reaction Ru(dmbd)(CO)3* → Ru(CH3C(CH)C(CH2)CH3)(CO)3* + H* on Ru(10-11), dmbd: 2,3-dimethylbutadiene by optB88-vdW//rev-vdW-DF2 (remark: this method puts whole depositions too far uphill) → reaction energy (each species adsorbed separately) -0.48 eV
H$_2$* + O* -> OH* + H* step on the Mo(110) slab by rev-vdW-DF2 (remark: not checked against measurements) → reaction energy (each species adsorbed separately) 0.11 eV